r2SCAN, at 0 K, by one route predicts that LiNbO3-type zinc metatitanate has a spontaneous electric polarisation (P$_{s}$) of 95.7 μC/cm2.
r2SCAN+U, at 0 K, by one route gives ZnMnTi2O6 (R3) a spontaneous electric polarisation (P$_{s}$) of 118.6 μC/cm2.
r2SCAN, at 0 K, by one route gives MgZnO2 (P3m1) a spontaneous electric polarisation (P$_{s}$) of 79.6 μC/cm2.
r2SCAN, at 0 K, by one route gives SrBiGaTiO6 (Pm) a spontaneous electric polarisation (P$_{s}$) of 115.0 μC/cm2.
r2SCAN, at 0 K, by one route predicts that Bi6Mo2TeO18 (Pc) has a spontaneous electric polarisation (P$_{s}$) of 59.8 μC/cm2.
r2SCAN+D4, at 0 K, by one route gives Bi$_{2}$Ge$_{3}$Se$_{6}$ (Cm) a spontaneous electric polarisation (P$_{s}$) of 39.4 μC/cm2.
As measured, PbFe0.5Nb0.5O3 (alloy, perovskite) has a spontaneous polarisation of 65 μC/cm² (film, saturation polarisation, approximate). r2SCAN+U, at 0 K, by one route predicts that Pb$_{2}$FeNbO$_{6}$ (lead iron niobium oxide) (I4mm) has a spontaneous electric polarisation (P$_{s}$) of 96.5 μC/cm2.
r2SCAN, at 0 K, by one route gives ScSbB$_{2}$O$_{6}$ (R$\bar{3}$) a spontaneous electric polarisation (P$_{s}$) of 0 μC/cm2.
r2SCAN, at 0 K, by one route gives Mo$_{2}$WBi$_{8}$TeO$_{24}$ (P2$_{1}$) a spontaneous electric polarisation (P$_{s}$) of 63.9 μC/cm2.
PBEsol, at 0 K, by one route gives BiLa$_{2}$Rb$_{4}$SbF$_{16}$ (P1) a spontaneous electric polarisation (P$_{s}$) of 21.0 μC/cm2.
r2SCAN, at 0 K, by one route predicts that Ti$_{3}$ZnBi$_{2}$Sr$_{2}$O$_{12}$ (R3) has a spontaneous electric polarisation (P$_{s}$) of 69.0 μC/cm2.
r2SCAN, at 0 K, by one route predicts that CaZn$_{3}$O$_{4}$ (calcium zinc oxide) (Pmn2$_{1}$) has a spontaneous electric polarisation (P$_{s}$) of 74.5 μC/cm2.